Calculated properties

Calculations on the (031) surface of Y2BiTe4 (space group Imma) with r2SCAN+rVV10 yield a surface energy per unit area of 0.47 J/m².
With r2SCAN+DMFT at 600 K with a fixed double counting, we obtain for Ho6MgFeNi8Sb8 (space group F-43m) (double counting: fixed, bands: r2scan, kelvin: 600) a relative change in resistivity for a tenfold reduction in the assumed scattering rate of 13 %, a DMFT power factor in the paramagnetic state at 600 K of 4.3 μW/(cm K²) and a κe(600 K) from paramagnetic DMFT of 3.1 W/(m·K).
With r2SCAN, from the Fermi surface, we obtain for IrAl4 (space group C2/m) an average plasma frequency of 3.75 eV.
With Boltzmann equation in r2SCAN, we obtain for CdMn5Al4As4Se6 (space group Pm) an off-diagonal share of the lattice thermal conductivity at 300 K from r2SCAN Boltzmann transport of 2.28 % and a mean relative phonon linewidth at 300 K (r2SCAN) of 1.1 %.